Crystal  Space group  Case  Method  Remark  Result
Mn3Fe4Co  Pmm2  -  rev-vdW-DF2  doubtful  average DOS within approximately ±0.4 eV of the Fermi level 1.240 states/eV per atom; DOS spin polarization near EF 0.42 %; maximum site-projected spin moment 0.757 Bohr magnetons
Sb2TiV5  P-4m2  -  vdW-DF3-opt2  -  average DOS within approximately ±0.4 eV of the Fermi level 1.145 states/eV per atom
CoGaMn2  F-43m  -  r2SCAN  -  average DOS within approximately ±0.4 eV of the Fermi level 0.420 states/eV per atom; DOS spin polarization near EF 5.04 %; maximum site-projected spin moment 3.676 Bohr magnetons
NbPV  P31m  -  HSE06  -  average DOS within approximately ±0.4 eV of the Fermi level 0.446 states/eV per atom
P2PdW  P63/mmc  -  PBEsol  -  average DOS within approximately ±0.4 eV of the Fermi level 0.290 states/eV per atom
Al9Ru2Y3  Immm  Ge-for-Al substitution (8-fold site), 1/18 substitution  LDA  -  average DOS within approximately ±0.4 eV of the Fermi level 0.409 states/eV per atom
MnNi6Ta  P4/mmm  -  r2SCAN  -  average DOS within approximately ±0.4 eV of the Fermi level 0.558 states/eV per atom; DOS spin polarization near EF -13.55 %; maximum site-projected spin moment 3.835 Bohr magnetons
Ga2Pt3Sr  P6/mmm  neutral Ga on the Pt site, 36-atom supercell  r2SCAN  -  average DOS within approximately ±0.4 eV of the Fermi level 0.317 states/eV per atom
La3Zn8GaIn3  P1  far pair  LDA  -  average DOS within approximately ±0.4 eV of the Fermi level 0.410 states/eV per atom
IrLa8Pt5  I-4  -  r2SCAN+rVV10  -  average DOS within approximately ±0.4 eV of the Fermi level 0.847 states/eV per atom
CuIr3La2P4  C222  Mn-for-Ir substitution (4-fold site), 1/9 substitution  PBEsol  doubtful: it relaxed to a cell whose proportions differ from the given one's by over 8%  average DOS within approximately ±0.4 eV of the Fermi level 0.407 states/eV per atom; DOS spin polarization near EF -8.30 %; net spin magnetization integrated over the cell 3.339 Bohr magnetons; maximum site-projected spin moment 2.999 Bohr magnetons
AgAlY  P31m  Pb-for-Ag substitution (next to 6 Al and 3 Y), 1/9 substitution  HSEsol  -  average DOS within approximately ±0.4 eV of the Fermi level 0.361 states/eV per atom
ZrRh3Ge2  P63/mmc  neutral Rh vacancy (11-fold site), 36-atom cell  mBEEF  -  average DOS within approximately ±0.4 eV of the Fermi level 0.403 states/eV per atom
CoHfSi  Pnma  W-for-Hf substitution, W doping level: 25%  optPBE-vdW  -  average DOS within approximately ±0.4 eV of the Fermi level 0.638 states/eV per atom
ordered Hf2.5Ti0.5CN2  P-3m1  -  PBEsol  -  average DOS within approximately ±0.4 eV of the Fermi level 0.260 states/eV per atom
Al2RhRu  Fm-3m  neutral Al on the Rh site, 32-atom supercell  PBEsol  doubtful  average DOS within approximately ±0.4 eV of the Fermi level 0.248 states/eV per atom